## YAl₇N₈ (Cm), substitutional magnesium on the yttrium site
r2SCAN with HSE06 band edges results
remark: further charges may be stable; Its formation energy is below zero at every Fermi level, so either the crystal takes up this defect in bulk, or a competing phase that would limit it isn't listed
unpaired electron count at charge 0: 1
unpaired electron count at charge -1: 0.00

## K2LiGaF6 (Fm-3m), Li vacancy
r2SCAN with HSE06 band edges results
remark: further charges may be stable
unpaired electron count at charge 0: 1
unpaired electron count at charge -1: 0.00

## LaMg₂NbN₄ (Pmn2₁), substitutional titanium on the niobium site
r2SCAN with HSE06 band edges results
unpaired electron count at charge +3: 0.00
unpaired electron count at charge +2: 1
unpaired electron count at charge 0: 1
unpaired electron count at charge -1: 0.00

## LiBeP (P4/nmm), substitutional vanadium on the lithium site
r2SCAN with HSE06 band edges results
unpaired electron count at charge +1: 3
unpaired electron count at charge 0: 4

## SiSe2 (P21/c), Si on Se's site, site 4e at 0.16 0.03 0.2
r2SCAN+rVV10 with HSE06 band edges results
unpaired electron count at charge +1: 1
unpaired electron count at charge 0: 0.00
unpaired electron count at charge -1: 1
unpaired electron count at charge -2: 0.00

## In2TeSe2 (I41md), Co on In's site
r2SCAN+rVV10 with HSE06 band edges results
unpaired electron count at charge -1: 3

## tetragonal LaOF (P4/nmm), O on F's site
r2SCAN with HSE06 band edges results
remark: further charges may be stable
unpaired electron count at charge 0: 1
unpaired electron count at charge -1: 0.00

## AlVO₄ (I4̄), substitutional silicon on the vanadium site
r2SCAN with HSE06 band edges results
remark: further charges may be stable
unpaired electron count at charge 0: 1
unpaired electron count at charge -1: 0.00

## Ba₃Bi₂(PO₄)₄ (C2/c), substitutional potassium on the barium site, Wyckoff site 8f, x = 0.22, y = 0.06, z = 0.77
r2SCAN with HSE06 band edges results
remark: further charges may be stable
unpaired electron count at charge 0: 1
unpaired electron count at charge -1: 0.00

## hexagonal BaTiO3 (P63/mmc), Cl on O's site, site 6h at 0.52 0.04 0.25
r2SCAN with HSE06 band edges results
remark: further charges may be stable; The perfect crystal gains by a distortion that a defect or a carrier set off in another calculation, so it is probably unstable at 0 K, and these numbers are for the undistorted form
unpaired electron count at charge +1: 0.00
unpaired electron count at charge 0: 1

## γ-Ca₂SiO₄, substitutional aluminum on the silicon site
r2SCAN with HSE06 band edges results
remark: further charges may be stable
unpaired electron count at charge 0: 1
unpaired electron count at charge -1: 0.00

## Ba₂Nb₂O₇ (Cmc2₁), substitutional nitrogen on the oxygen site, 4a position with (x, y, z) = (0, 0.15, 0.98)
r2SCAN with HSE06 band edges results
unpaired electron count at charge +3: 2
unpaired electron count at charge +2: 1
unpaired electron count at charge +1: 0.00
unpaired electron count at charge 0: 1
unpaired electron count at charge -1: 0.00

## Bi₂₅GaO₃₉ (P1), vacant bismuth site, 1a position with (x, y, z) = (0.25, 0.07, 0.58)
r2SCAN with HSE06 band edges results
remark: further charges may be stable
unpaired electron count at charge +3: 2
unpaired electron count at charge +2: 1
unpaired electron count at charge -3: 0.00

## WO3 (P21/c), Mo on W's site
r2SCAN with HSE06 band edges results
remark: Its formation energy is below zero at every Fermi level, so either the crystal takes up this defect in bulk, or a competing phase that would limit it isn't listed
unpaired electron count at charge +2: 0.00
unpaired electron count at charge 0: 0.00
unpaired electron count at charge -1: 1
unpaired electron count at charge -2: 0.00

## ordered Sr₀.₂Ca₀.₈O (C2/m), vacant calcium site, site multiplicity 4, Wyckoff letter i, coordinates 0.4, 0, 0.6
r2SCAN with HSE06 band edges results
unpaired electron count at charge -1: 1
unpaired electron count at charge -2: 0.00

## GaAlO₃ (Pna2₁), vacant aluminum site, 4a position with (x, y, z) = (0.19, 0.16, 0.41)
r2SCAN with HSE06 band edges results
unpaired electron count at charge -2: 1
unpaired electron count at charge -3: 0.00